Computed values

With HSE06, we obtain for the point defect Ir_Ga in IGZO (InGaZnO4) (space group P2/m) (chemically ordered cations, lowest-energy relaxed structure in each charge state) (remark: not checked against measurements) a transition level ε(+1/0) measured from the VBM of 2.22 eV, a ∂(ε(+1/0) − E_VBM)/∂P of -6 meV/GPa and a shift per unit pressure of the (+1/0) trap depth measured from the conduction band edge, EC − ET of 29 meV/GPa.
Calculations on Cu adatom on a freestanding 2H-WS2 monolayer with HSE06 (remark: such values missed their lab check) yield a transition level ε(+1/0) measured from the VBM of 1.57 eV, a donor ionization energy (+1/0) of 0.79 eV, a (+1/0) transition level referenced to vacuum of -4.54 eV, an acceptor ionization energy (0/-1) of 2.60 eV, a transition level ε(0/-1) measured down from the CBM of -0.24 eV and a (0/-1) transition level referenced to vacuum of -3.51 eV.
Calculations on the point defect B_i in zinc-blende aluminum arsenide with DD-RSH-CAM (remark: a lower state may be missing; a charge may not be stable; this method missed its lab check) yield a transition level ε(+1/0) measured from the VBM of 1.42 eV, a donor ionization energy (+1/0) of 0.82 eV, an acceptor ionization energy (0/-1) of 1.60 eV and a transition level ε(0/-1) measured down from the CBM of 0.64 eV.
Calculations on the point defect Ga_Ge in cristobalite-like germanium diselenide (space group I-42d) with HSE06 (remark: the host's gap may be too narrow; not checked against measurements) yield a transition level ε(+1/-1) measured from the VBM of 0.36 eV and a transition level ε(+1/-1) measured down from the CBM of 2.11 eV.
With HSE06, we obtain for the point defect P_i in baddeleyite (zirconium oxide) (remark: a lower state may be missing; the host's gap may be too narrow; this method missed its lab check) a transition level ε(+3/+1) measured from the VBM of 3.23 eV, a transition level ε(+3/+1) measured down from the CBM of 2.04 eV, a transition level ε(+1/-1) measured from the VBM of 4.15 eV, a transition level ε(+1/-1) measured down from the CBM of 1.11 eV, a transition level ε(-1/-3) measured from the VBM of 4.38 eV and a transition level ε(-1/-3) measured down from the CBM of 0.88 eV.
With DD-PBE0 on r2SCAN geometries, we obtain for an additional copper atom in the amorphous TeO2 matrix (averaged over cells with only the lowest-energy site of each counted) (remark: not checked against measurements; a learned potential made the glass) a transition level ε(+2/+1) measured from the VBM of 2.05 eV and a transition level ε(+1/-1) measured from the VBM of 2.61 eV.
With G0W0@r2SCAN + r2SCAN relaxation energies, we obtain for interstitial Pt in α-Si3N4 (space group P31c) (remark: a lower state may be missing; spin-orbit coupling matters here, and is left out; less sure for a partly filled d or f shell; a charge may not be stable; an unsure finite-size correction; the carriers may be the host's own; the host's gap may be too narrow; not converged with the cell's size; not checked against measurements) a transition level ε(-2/-4) measured from the VBM of 6.45 eV.
With G0W0@r2SCAN + r2SCAN relaxation energies, we obtain for the point defect As_i in alpha-calcium fluoride (remark: a lower state may be missing; an unsure finite-size correction; the carriers may be the host's own; a charge may not be stable; the host's gap may be too narrow; not converged with the cell's size; not checked against measurements) a transition level ε(+4/+3) measured from the VBM of 0.79 eV.